Simulation summary

PBE run on ScYLa₂O₆ [No. 156] finished: lattice parameter a = 3.769 Å, lattice constant c = 11.93 Å, theoretical density = 5.744 g/cm³, nearest-neighbor distance averaged over all atoms = 2.264 Å
HSE06@PBE run on ZrHfS₄ [No. 115] finished: calculated minimum direct band gap = 1.869 eV
rVV10 run on PtSnS₄ [No. 164], constrained to the SnPtSe₄ lattice finished: lowest optical phonon frequency at Γ (imaginary shown as negative) = 19.18 cm⁻¹
r2SCAN run on boron nitride, sheet, uniaxial strain εxx = -1.2%, x ∥ shortest lattice vector finished: E_vac − E_VBM = 6.0 eV
PBE run on MnTiSr₂Se₆ [No. 225] finished: net magnetic moment μ = 0.4 μ_B/atom
PBEsol run on AlGaIn₆N₈ [No. 156], -4.5% axial strain along [0001] at fixed cross-section finished: effective mass of electrons = 0.07 m_0
PET-MAD-S 1.6+D3(BJ) (machine-learned potential) run on AlGaInSb₃ [No. 156], uniaxially strained by -1% along [11̄00] finished: total energy per atom referenced to zero strain = 0.658 meV per atom, uniaxial stress (tension positive) = -0.669 GPa
PET-OMat-S (machine-learned potential) run on GeBiSbTe₄ [No. 10] finished: ΔHf = 0.0 eV/atom